Simulation summary

Compound	Symmetry	System	Functional	Depth of the N K edge's first peak under the conduction band by the Bethe-Salpeter equation [eV]	Linear dichroism of the N K edge [Mb]
nitrosyl fluoroborate ((NO)(BF4))	P212121, No. 19	element: N	BSE on r²SCAN	8.4	17.54